Within RPBE//rev-vdW-DF2, Al(CH3)3* dissociation to Al(CH3)2* and CH3* on the Al-terminated θ-CuAl2(001) surface at an acac precoverage of 1.6 nm⁻² (1.83 nm² cell, acac: acetylacetonate) is found to have a transition-state energy referenced to the vapour-phase reactant of 0.41 eV.
SiI3CH2CHCH2_ads → SiI2CH2CHCH2_ads + I_ads on silicon-terminated CoSi2(111) was studied in RPBE//rev-vdW-DF2, where its transition-state energy referenced to the vapour-phase reactant equals 1.28 eV.
Within RPBE//rev-vdW-DF2, the reaction Ru(C2H5)Cp(CO)2* → Ru(C2H5)Cp(CO)* + CO* on Ru(0001) precovered with 3.1 C2H5 per nm² (1.59 nm² cell) (remark: the barrier may be too high, as the path starts above the reactants' lowest state) is found to have a transition-state energy referenced to the vapour-phase reactant of 0.68 eV and a change in transition-state energy from the clean surface, with both energies relative to the gas of 0.96 eV.
the elementary step NH3* → NH2* + H* on EtCp-covered Ir(111) (1.2 EtCp nm⁻²) (surface cell area 1.61 nm²) was studied in RPBE//rev-vdW-DF2 (remark: any barrier to entering the layer is left out), where its transition-state energy referenced to the vapour-phase reactant equals 0.79 eV.